DFT results

TASK on r2SCAN geometries run on Be-doped Si3Ge (P-4m2, 6.25% of Ge sites substituted, 7.5×10²⁰ cm⁻³), long-range-ordered alloy, regularly spaced neutral dopants, constrained to the pristine r2SCAN cell, no SO coupling (remark: not checked against measurements) finished: separation above the conduction band edge of the valley at 0.33 of the way from Γ to Z, undoped host = 0.254 eV, change in the conduction valley energy at 0.33 of the Γ→Z path relative to the band edge due to doping = -0.029 eV